subsurface interstitial C under the Ru(10-11) surface, 1.5 C atoms/nm², most stable site 2.15 to 4.3 Å deep
functional: rev-vdW-DF2
height of C relative to the top atomic plane of the clean surface: -3.12 Å
shortest C–Ru distance: 2.01 Å
C Bader charge: -0.79 e